Calculated properties

Compound; System; Method; Remark; Result
amorphous oxide of In and Zn in the atomic ratio 1:3; "Zn atom (bonded to 4 O; 3.15 Å from the defect) at two interstitial H from a split H2 (charge 0; as one H on metal and a hydroxyl; the metals nearest to either H are Zn at 1.6 Å, Zn at 1.7 Å, Zn at 2.5 Å, Zn at 2.5 Å and In at 2.7 Å)"; HSE06 on r2SCAN geometries; "such values missed their lab check; a learned potential made the glass; includes a lasting rearrangement of the glass"; quadrupole coupling C_Q of ⁶⁷Zn -12.8 MHz
amorphous phase of In-Ga-Zn-O with 1:3:6 cation stoichiometry; "Zn atom (bonded to 4 O; 3.43 Å from the defect) at an O vacancy holding one H (charge -1; as H on metal; the missing O was bonded to 2 Ga and 1 Zn; nearest metals Ga at 1.7 Å, Zn at 1.9 Å, Ga at 2.5 Å, Zn at 3.2 Å and Ga at 3.3 Å)"; LAK on r2SCAN geometries; "such values missed their lab check; a learned potential made the glass; it may ionize in a larger cell; metals trap two of the electrons, and in HSE06 such forms are almost never as stable as charge +1; the sign means little, as η is near 1"; quadrupole coupling C_Q of ⁶⁷Zn -34.5 MHz
a-InGaZnO4 cooled at a rate of 3 × 10¹² K/s; "Zn atom (bonded to 4 O; 3.93 Å from the defect) at an O vacancy holding two H (charge 0; as two H on metals; the missing O was bonded to 2 In and 2 Zn; nearest metals In at 2.0 Å, Zn at 2.0 Å, Zn at 2.2 Å, In at 2.7 Å and Ga at 3.3 Å)"; LAK on r2SCAN geometries; "such values missed their lab check; a learned potential made the glass"; quadrupole coupling C_Q of ⁶⁷Zn 17.4 MHz
amorphous oxide of Ga and Zn in the atomic ratio 1:2; "Zn atom (neighbours O at 1.94, 1.98 and 2.02 Å; H at 1.60 Å; nearest metal Zn at 2.65 Å; 1.6 Å from the defect) at an O vacancy holding one H (charge -1; as H on metal; the missing O was bonded to 1 Ga and 2 Zn; nearest metals Zn at 1.3 Å, Zn at 2.0 Å, Ga at 2.7 Å, Ga at 3.2 Å and Ga at 3.4 Å)"; DFT-r2SCAN; "such values missed their lab check; a learned potential made the glass; metals trap two of the electrons, and in HSE06 such forms are almost never as stable as charge +1"; "quadrupole coupling C_Q of ⁶⁷Zn 18.9 MHz; field-gradient asymmetry η 0.73"
amorphous phase of In-Ga-Zn-O with 1:2:1 cation stoichiometry; Zn atom (bonded to 4 O at 1.93 to 1.97 Å), undefected host, quenched structure no. 6; DFT-r2SCAN; "such values missed their lab check; a learned potential made the glass"; "quadrupole coupling C_Q of ⁶⁷Zn 13.2 MHz; field-gradient asymmetry η 0.56"
amorphous In-Ga-Zn oxide (In:Ga:Zn = 2:1:3); "Zn atom (bonded to 4 O; 3.42 Å from the defect) at an O vacancy holding two H (charge +2; as one H on metal and a hydroxyl; the missing O was bonded to 4 In; nearest metals In at 2.2 Å, In at 2.2 Å, In at 2.5 Å, Zn at 3.0 Å and In at 3.1 Å)"; DFT-r2SCAN; "such values missed their lab check; a learned potential made the glass; includes a lasting rearrangement of the glass"; "quadrupole coupling C_Q of ⁶⁷Zn 34.4 MHz; field-gradient asymmetry η 0.82"
amorphous oxide of In and Zn in the atomic ratio 1:5; "Zn atom (bonded to 4 O; 2.41 Å from the defect) at interstitial H (charge -1; as a hydroxyl; nearest metals Zn at 2.4 Å, Zn at 2.4 Å, Zn at 2.6 Å, Zn at 2.8 Å and In at 2.9 Å)"; LAK on r2SCAN geometries; "such values missed their lab check; a learned potential made the glass; it may ionize in a larger cell; metals trap two of the electrons, and in HSE06 such forms are almost never as stable as charge +1"; quadrupole coupling C_Q of ⁶⁷Zn -19.2 MHz
amorphous phase of In-Ga-Zn-O with 1:1:4 cation stoichiometry; "Zn atom (bonded to 4 O; 3.31 Å from the defect) at an O vacancy with one H 3.4 Å away (charge -1; as H on metal; the missing O was bonded to 1 Ga and 2 Zn; the metals nearest to the vacant site are Zn at 1.6 Å, Zn at 1.7 Å, Zn at 2.1 Å, Zn at 2.2 Å and Zn at 3.3 Å)"; HSE06 on r2SCAN geometries; "such values missed their lab check; a learned potential made the glass; it may ionize in a larger cell; metals trap two of the electrons, and in HSE06 such forms are almost never as stable as charge +1; includes a lasting rearrangement of the glass"; quadrupole coupling C_Q of ⁶⁷Zn 21.2 MHz